Hf3Se4Te2 (space group P3m1); optB88-vdW; enthalpy of formation: -1.2 eV/atom